Computed values

We ran HISS on W substituting for Cu in infinite-layer SrCuO2 [P4/mmm] (1 in 8) and found that its mean density of states in a window of roughly ±0.4 eV centred on EF is 0.101 states/eV per atom.